DFT results

Crystal  Symmetry  Case  Functional  Remark  Result
(101)-oriented SiO2 in the alpha-cristobalite phase with 4.9 surface F atoms per nm²  -  etch step (*O)3SiF + CF3(g) → (*O)2SiF(CF3) + *O• (CF3• breaking the Si-O back bond, from the Si side), simulation cell of 1.63 nm²  r2SCAN+rVV10  -  shift in the cell's outward dipole moment in the adsorbed-product state, referenced to the surface before the step -0.13 e Å
monoclinic Ga2O3  -  Pt on the Ga site, charge 0, spin 1/2, on the Ga site with 6 O at a mean 2.00 Å, about C1 symmetry, nucleus: Pt with 6 O at 2.01 to 2.29 Å, part of the defect and with the most spin  DD-PBE0 on HSE06 geometries  -  spin density integrated over the atom's Voronoi cell 0.639 electrons
W(C2H5)Cl5* + H* → WCl5* + C2H6* on W(110)  -  -  harmonic transition-state theory on rev-vdW-DF2  this method missed its lab check on barriers; only an estimate, as no saddle converged  log10 of the forward rate constant in s⁻¹ at 200 °C, per site at unit coverages 10.9; log10 of the forward rate constant in s⁻¹ at 300 °C, per site at unit coverages 11.1; log10 of the forward rate constant in s⁻¹ at 400 °C, per site at unit coverages 11.1; log10(k_rev/s⁻¹) at 300 °C, per site at unit coverages -14.3
bare wurtzite ZnO(10-10) surface  -  intact adsorbed EtSH, θ = 0.75 nm⁻²  r2SCAN on r2SCAN+rVV10 geometries  at best metastable, as a reacted form is lower  adsorption-induced vacuum level shift ΔE_vac (relative to the surface without adsorbate) -0.78 eV
SiI3OCH(CH3)2* dissociation to SiI2OCH(CH3)2* and I* on C54-phase TiSi2(131) with mixed Si/Ti termination (indexed with a < b < c)  -  -  harmonic transition-state theory on r2SCAN+rVV10//rev-vdW-DF2  the same calculation in rev-vdW-DF2 missed its lab check on barriers; it probably has a faster way to split  log10(k_rev/s⁻¹) at 300 °C, per site at unit coverages 0.7; base-10 logarithm of the reactive sticking coefficient at 300 °C 0.0
a-In–Ga–Zn–O with cation ratio In:Ga:Zn = 10:1:1  -  O atom (of a hydroxyl; neighbours In at 2.17 Å (which has 6 O), In at 2.27 Å (5 O), Zn at 2.34 Å (5 O); H at 0.986 Å; 0.99 Å from the defect) at interstitial H (charge -1; as a hydroxyl; nearest metals Ga at 2.4 Å, In at 2.6 Å, In at 2.7 Å, In at 2.7 Å and In at 3.2 Å)  r2SCAN meta-GGA  such values missed their lab check; a learned potential made the glass; metals trap two of the electrons, and in HSE06 such forms are almost never as stable as charge +1; includes a lasting rearrangement of the glass  ¹⁷O quadrupolar coupling constant C_Q -5.26 MHz; EFG tensor asymmetry 0.14
polar Pca2_1 ZrO2(001) slab between the (110) faces of two molybdenum electrodes shorted together  -  8 cation planes thick, bcc Mo strained to fit the film, abrupt single-domain model, polarization counted from cubic fluorite, with 1/2 O removed and 1/2 N added for each outermost cation at its top interface, polarized away from the top interface  RPBE on r2SCAN+rVV10 geometries  not checked against measurements  out-of-plane electric field in the film (negative when opposite to the polarization) 0.5 MV/cm
cassiterite (SnO2)  -  Al on the Sn site paired with Al on the Sn site, charge 0, spin 1, about C1 symmetry, nucleus: Al with 6 O at 1.84 to 2.12 Å, part of the defect, 2.12 Å from the atom with the most spin  PBEsol on HSE06 geometries  not a gapped ground state in this method  spin density integrated over the atom's Voronoi cell -0.011 electrons
Ag  Fm-3m, cubic  Ag vacancy paired with H at an interstitial site  r2SCAN meta-GGA  -  relaxation volume V_rel calculated with a supercell of 216 lattice sites -3.2 Å³; minimum interatomic distance between the defect atom and Ag 2.05 Å; distance from the H defect atom to the center of the vacant site 2.03 Å; Bader charge of the H defect atom -0.21 e
zinc-blende GaP  F-43m  O on P's site next to Zn on Ga's site, charge -1, spin 1/2, about Cs symmetry, nucleus: Ga with 3 P at 2.38 to 2.39 Å, with the most spin  r2SCAN on HSE06 geometries  this charge is never the stable one  spin density integrated over the atom's Voronoi cell 0.373 electrons
La2O3(0001) (hexagonal, hydroxylated, 10.0 OH/nm²)  -  surface O atom (bonded to H and 2 La, and to Ta of the adsorbate; 0.1 Å above the adsorbate-free surface's top heavy atom) beside the adsorbed product of the step O-Ta(NtBu)(NEt2)2* + H2O → O-Ta(NtBu)(NEt2)(OH)* + HNEt2 (earlier: Ta(NtBu)(NEt2)3 binds at O-H and loses NEt2 as HNEt2), θ = 0.83 nm⁻²  r2SCAN on r2SCAN+rVV10 geometries  one of several forms of this termination; the surface is metastable, as it has a lower form; the product may have lower forms  ground-state partial charge on O from Bader analysis -1.31 e
HfSiO4  I41/amd  Si on Hf's site next to Y on Hf's site, charge 0, spin 1/2, about Cs symmetry, nucleus: Hf with 8 O at 2.11 to 2.29 Å, 4.64 Å from the atom with the most spin  DD-PBE0 on HSE06 geometries  a lower, rearranged state exists  spin density integrated over the atom's Voronoi cell 0.000 electrons